Relaxed structures from a DFT study of H2O2 adsorbed on bare Ta(110)

They can include metastable forms and reference structures, such as a clean host or a free molecule. Learned potentials proposed many of the starting structures, and made any amorphous part.

A slab (H2O2Ta64), relaxed in r2SCAN+rVV10 with the first 32 atoms held:
68
Lattice="11.4097 0 0 -3.8032 10.7572 0 0 0 24" pbc="T T F"
Ta 0.951 1.345 5
Ta 3.803 1.345 5
Ta 6.656 1.345 5
Ta 9.508 1.345 5
Ta 0 4.034 5
Ta 2.852 4.034 5
Ta 5.705 4.034 5
Ta 8.557 4.034 5
Ta -0.951 6.723 5
Ta 1.902 6.723 5
Ta 4.754 6.723 5
Ta 7.606 6.723 5
Ta -1.902 9.412 5
Ta 0.951 9.412 5
Ta 3.803 9.412 5
Ta 6.656 9.412 5
Ta 0 0 7.329
Ta 2.852 0 7.329
Ta 5.705 0 7.329
Ta 8.557 0 7.329
Ta -0.951 2.689 7.329
Ta 1.902 2.689 7.329
Ta 4.754 2.689 7.329
Ta 7.606 2.689 7.329
Ta -1.902 5.379 7.329
Ta 0.951 5.379 7.329
Ta 3.803 5.379 7.329
Ta 6.656 5.379 7.329
Ta -2.852 8.068 7.329
Ta 0 8.068 7.329
Ta 2.852 8.068 7.329
Ta 5.705 8.068 7.329
Ta 0.967 1.338 9.637
Ta 9.517 1.341 9.64
Ta 8.566 4.033 9.649
Ta -0.956 6.728 9.642
Ta 1.907 6.728 9.629
Ta 4.748 6.72 9.633
Ta 7.593 6.73 9.636
Ta -1.904 9.416 9.64
Ta 0.957 9.405 9.646
Ta 6.648 9.42 9.644
Ta 3.827 1.325 9.65
Ta 6.675 1.335 9.65
Ta 0.009 4.031 9.677
Ta 2.863 4.023 9.69
Ta 5.718 4.021 9.651
Ta 3.805 9.407 9.653
Ta 0.031 0.022 11.866
Ta 4.853 2.599 11.9
Ta -0.93 2.675 11.936
Ta 7.659 2.676 11.903
Ta 3.827 5.371 11.943
Ta 6.663 5.379 11.864
Ta 9.439 5.435 11.863
Ta 0.917 5.465 11.903
Ta 2.825 8.028 11.893
Ta -0.034 8.066 11.896
Ta 5.673 8.054 11.869
Ta 8.522 8.087 11.875
Ta -0.9 10.72 11.886
Ta 1.961 10.72 11.9
Ta 4.787 10.754 11.885
Ta 1.959 2.609 11.955
O 3.429 3.664 13.244
O 0.522 3.769 13.237
H 3.53 3.635 14.203
H 0.457 3.779 14.199

A slab (H2O2Ta64), relaxed in r2SCAN+rVV10 with the first 32 atoms held:
68
Lattice="11.4097 0 0 -3.8032 10.7572 0 0 0 24" pbc="T T F"
Ta 0.951 1.345 5
Ta 3.803 1.345 5
Ta 6.656 1.345 5
Ta 9.508 1.345 5
Ta 0 4.034 5
Ta 2.852 4.034 5
Ta 5.705 4.034 5
Ta 8.557 4.034 5
Ta -0.951 6.723 5
Ta 1.902 6.723 5
Ta 4.754 6.723 5
Ta 7.606 6.723 5
Ta -1.902 9.412 5
Ta 0.951 9.412 5
Ta 3.803 9.412 5
Ta 6.656 9.412 5
Ta 0 0 7.329
Ta 2.852 0 7.329
Ta 5.705 0 7.329
Ta 8.557 0 7.329
Ta -0.951 2.689 7.329
Ta 1.902 2.689 7.329
Ta 4.754 2.689 7.329
Ta 7.606 2.689 7.329
Ta -1.902 5.379 7.329
Ta 0.951 5.379 7.329
Ta 3.803 5.379 7.329
Ta 6.656 5.379 7.329
Ta -2.852 8.068 7.329
Ta 0 8.068 7.329
Ta 2.852 8.068 7.329
Ta 5.705 8.068 7.329
Ta 0.95 1.342 9.638
Ta 3.816 1.34 9.646
Ta 9.5 1.351 9.63
Ta 0.016 4.025 9.64
Ta 2.868 4.023 9.648
Ta 5.716 4.026 9.649
Ta 4.77 6.712 9.648
Ta 7.615 6.713 9.645
Ta -1.901 9.412 9.646
Ta 3.817 9.4 9.641
Ta 6.658 9.415 9.638
Ta 6.654 1.34 9.651
Ta 8.561 4.037 9.651
Ta -0.949 6.722 9.667
Ta 1.925 6.707 9.668
Ta 0.953 9.411 9.667
Ta 2.792 0.038 11.87
Ta 11.371 0.027 11.88
Ta 4.795 2.643 11.903
Ta -0.937 2.676 11.857
Ta 1.926 2.666 11.896
Ta 7.599 2.694 11.875
Ta 1.071 5.268 11.89
Ta 3.869 5.332 11.91
Ta -1.878 5.418 11.936
Ta 6.713 5.356 11.903
Ta 2.997 7.992 11.89
Ta -0.071 8.118 11.939
Ta 5.735 8.052 11.896
Ta 8.501 8.112 11.87
Ta 1.873 10.722 11.936
Ta 4.772 10.749 11.858
O -0.276 6.312 13.244
O 1.563 8.914 13.244
H -0.293 6.247 14.206
H 1.619 8.952 14.206

A slab (H2O2Ta64), relaxed in rev-vdW-DF2 with the first 32 atoms held:
68
Lattice="11.4314 0 0 -3.8105 10.7776 0 0 0 24.0456" pbc="T T F"
Ta 0.953 1.348 5.009
Ta 3.81 1.348 5.009
Ta 6.669 1.348 5.009
Ta 9.526 1.348 5.009
Ta 0 4.042 5.009
Ta 2.857 4.042 5.009
Ta 5.716 4.042 5.009
Ta 8.573 4.042 5.009
Ta -0.953 6.736 5.009
Ta 1.906 6.736 5.009
Ta 4.763 6.736 5.009
Ta 7.621 6.736 5.009
Ta -1.906 9.43 5.009
Ta 0.953 9.43 5.009
Ta 3.81 9.43 5.009
Ta 6.669 9.43 5.009
Ta 0 0 7.343
Ta 2.857 0 7.343
Ta 5.716 0 7.343
Ta 8.573 0 7.343
Ta -0.953 2.694 7.343
Ta 1.906 2.694 7.343
Ta 4.763 2.694 7.343
Ta 7.621 2.694 7.343
Ta -1.906 5.389 7.343
Ta 0.953 5.389 7.343
Ta 3.81 5.389 7.343
Ta 6.669 5.389 7.343
Ta -2.857 8.083 7.343
Ta 0 8.083 7.343
Ta 2.857 8.083 7.343
Ta 5.716 8.083 7.343
Ta 0.968 1.342 9.656
Ta 3.833 1.328 9.67
Ta 6.686 1.338 9.667
Ta 9.533 1.345 9.656
Ta 0.008 4.038 9.702
Ta 2.867 4.029 9.713
Ta 5.728 4.03 9.67
Ta 8.582 4.039 9.668
Ta -0.957 6.74 9.664
Ta 1.909 6.74 9.651
Ta 4.754 6.734 9.65
Ta 7.608 6.742 9.656
Ta -1.909 9.434 9.659
Ta 0.957 9.424 9.664
Ta 3.811 9.426 9.668
Ta 6.661 9.438 9.66
Ta 0.03 0.026 11.884
Ta 8.605 0.001 11.9
Ta 4.864 2.606 11.918
Ta 7.667 2.682 11.919
Ta 6.665 5.39 11.883
Ta 9.451 5.446 11.881
Ta 0.91 5.475 11.931
Ta 2.829 8.046 11.909
Ta -0.035 8.086 11.912
Ta 5.682 8.069 11.886
Ta 8.537 8.107 11.894
Ta -0.907 10.747 11.905
Ta 1.961 10.742 11.915
Ta 1.959 2.618 11.98
Ta -0.944 2.684 11.956
Ta 3.822 5.389 11.963
O 3.447 3.663 13.276
O 0.524 3.757 13.273
H 3.533 3.635 14.246
H 0.453 3.761 14.245

A slab (H2O2Ta64), relaxed in vdW-DF2 with the first 32 atoms held:
68
Lattice="11.7143 0 0 -3.9048 11.0444 0 0 0 24.6408" pbc="T T F"
Ta 0.976 1.381 5.133
Ta 3.905 1.381 5.133
Ta 6.834 1.381 5.133
Ta 9.762 1.381 5.133
Ta 0 4.142 5.133
Ta 2.928 4.142 5.133
Ta 5.857 4.142 5.133
Ta 8.786 4.142 5.133
Ta -0.976 6.902 5.133
Ta 1.953 6.902 5.133
Ta 4.881 6.902 5.133
Ta 7.809 6.902 5.133
Ta -1.953 9.663 5.133
Ta 0.976 9.663 5.133
Ta 3.905 9.663 5.133
Ta 6.834 9.663 5.133
Ta 0 0 7.525
Ta 2.928 0 7.525
Ta 5.857 0 7.525
Ta 8.786 0 7.525
Ta -0.976 2.761 7.525
Ta 1.953 2.761 7.525
Ta 4.881 2.761 7.525
Ta 7.809 2.761 7.525
Ta -1.953 5.523 7.525
Ta 0.976 5.523 7.525
Ta 3.905 5.523 7.525
Ta 6.834 5.523 7.525
Ta -2.928 8.283 7.525
Ta 0 8.283 7.525
Ta 2.928 8.283 7.525
Ta 5.857 8.283 7.525
Ta 0.992 1.374 9.893
Ta 3.929 1.361 9.91
Ta 6.852 1.371 9.906
Ta 9.77 1.378 9.895
Ta 0.01 4.138 9.941
Ta 5.87 4.129 9.909
Ta 8.795 4.139 9.905
Ta -0.979 6.907 9.9
Ta 1.957 6.907 9.888
Ta 4.873 6.901 9.888
Ta 7.797 6.908 9.893
Ta -1.956 9.667 9.896
Ta 0.982 9.656 9.9
Ta 3.906 9.658 9.908
Ta 6.826 9.671 9.901
Ta 2.939 4.128 9.954
Ta 0.035 0.03 12.172
Ta 8.826 0.002 12.188
Ta -0.968 2.747 12.245
Ta 5.004 2.653 12.203
Ta 7.864 2.749 12.208
Ta 6.834 5.524 12.171
Ta 0.935 5.625 12.22
Ta 9.683 5.586 12.166
Ta 2.897 8.234 12.2
Ta -0.039 8.281 12.202
Ta 5.818 8.265 12.175
Ta 8.745 8.308 12.181
Ta -0.926 11.011 12.195
Ta 2.015 11.002 12.202
Ta 2.017 2.66 12.264
Ta 3.922 5.531 12.252
O 3.552 3.75 13.586
O 0.56 3.848 13.585
H 3.636 3.721 14.552
H 0.509 3.848 14.554

A slab (H2O2Ta64), relaxed in RPBE with the first 32 atoms held:
68
Lattice="11.5683 0 0 -3.8561 10.9067 0 0 0 24.3336" pbc="T T F"
Ta 0.964 1.364 5.069
Ta 3.856 1.364 5.069
Ta 6.748 1.364 5.069
Ta 9.64 1.364 5.069
Ta 0 4.09 5.069
Ta 2.892 4.09 5.069
Ta 5.784 4.09 5.069
Ta 8.676 4.09 5.069
Ta -0.964 6.816 5.069
Ta 1.928 6.816 5.069
Ta 4.82 6.816 5.069
Ta 7.712 6.816 5.069
Ta -1.928 9.543 5.069
Ta 0.964 9.543 5.069
Ta 3.856 9.543 5.069
Ta 6.748 9.543 5.069
Ta 0 0 7.431
Ta 2.892 0 7.431
Ta 5.784 0 7.431
Ta 8.676 0 7.431
Ta -0.964 2.726 7.431
Ta 1.928 2.726 7.431
Ta 4.82 2.726 7.431
Ta 7.712 2.726 7.431
Ta -1.928 5.454 7.431
Ta 0.964 5.454 7.431
Ta 3.856 5.454 7.431
Ta 6.748 5.454 7.431
Ta -2.892 8.18 7.431
Ta 0 8.18 7.431
Ta 2.892 8.18 7.431
Ta 5.784 8.18 7.431
Ta 3.879 1.344 9.783
Ta 0.98 1.359 9.772
Ta 6.766 1.354 9.783
Ta 9.649 1.361 9.772
Ta 0.009 4.087 9.815
Ta 2.902 4.078 9.827
Ta 5.797 4.078 9.784
Ta 8.685 4.088 9.782
Ta -0.968 6.821 9.777
Ta 1.933 6.819 9.764
Ta 4.813 6.813 9.766
Ta 7.701 6.823 9.77
Ta -1.93 9.547 9.774
Ta 0.97 9.536 9.78
Ta 3.857 9.537 9.787
Ta 6.742 9.55 9.779
Ta 0.034 0.025 12.018
Ta 8.714 0.003 12.034
Ta 4.919 2.633 12.049
Ta 6.755 5.455 12.016
Ta 9.567 5.513 12.011
Ta 2.861 8.134 12.043
Ta -0.033 8.176 12.046
Ta 5.748 8.161 12.021
Ta 8.642 8.202 12.027
Ta -0.915 10.876 12.036
Ta 1.987 10.872 12.048
Ta 1.983 2.648 12.114
Ta -0.949 2.711 12.09
Ta 7.759 2.714 12.051
Ta 0.925 5.541 12.062
Ta 3.879 5.451 12.097
O 3.502 3.708 13.433
O 0.529 3.803 13.429
H 3.608 3.669 14.397
H 0.47 3.8 14.399
